DFT results

We ran r²SCAN+rVV10 on RbNaO (space group R-3m, no. 166) and found that its shear modulus is 12 GPa and its Young's modulus is 30 GPa.